SiO2(101) (α-cristobalite, single SiOH: 4.9 nm⁻²), surface O atom (bonded to H, and to Si of the adsorbate; accepting an H bond from O, donating an H bond to O; 0.9 Å above the adsorbate-free surface's top heavy atom) beside reacted SiH2 (turned into H3OSi (with OH from the slab, on Si)), at a coverage of 0.61/nm² / r²SCAN+rVV10 (remark: other products may be lower) / O-H bond distance 0.97 Å / O(surface)-Si(adsorbate) bond distance 1.66 Å / donated H-bond length (H···O) 1.87 Å / H···A distance as acceptor A in O–H···A 1.78 Å
HfO2(-111) (monoclinic, hydroxylated, 2.3 terminal OH nm⁻² + 2.3 bridging OH nm⁻²), O atom (in C12H15HfO; bonded to H and Hf, and to Hf of the surface; donating an H bond to O) of the adsorbed product of the step O-Hf(MeCp)2(OMe)* + H2O → O-Hf(MeCp)2(OH)* + MeOH (earlier: Hf(MeCp)2Me(OMe) binds at O-H and loses Me as CH4), at a coverage of 0.76/nm² / r²SCAN+rVV10 (remark: the product may have lower forms) / O-H bond distance 0.97 Å / O-Hf bond distance 2.10 Å / O–Hf bond length to the surface 2.20 Å / donated H-bond length (H···O) 1.97 Å / height above the topmost non-hydrogen atom of the adsorbate-free surface 0.5 Å
hydroxylated α-Al2O3(0001) slab carrying 15.3 bridging OH groups per square nanometer of surface, surface O atom (bonded to H and 2 Al, and to Hf of the adsorbate; donating 2 H bonds to O; level with the adsorbate-free surface's top heavy atom) beside the adsorbed product of the step O-H* + O-Hf(OH)3* → (O)2Hf(OH)2* + H2O (earlier: HfCl4 binds at O-H and loses Cl as HCl, then H2O replaces the grafted group's Cl with OH, releasing HCl (three times)), at a coverage of 0.73/nm² / r²SCAN+rVV10 (remark: the product may have lower forms) / O-H bond distance 0.98 Å / distance from O to its nearest bonded Al neighbour 1.84 Å / d_max(O–Al) 2.00 Å / O(surface)-Hf(adsorbate) bond distance 2.33 Å / minimum d(H···A) for hydrogen bonds donated to O 2.07 Å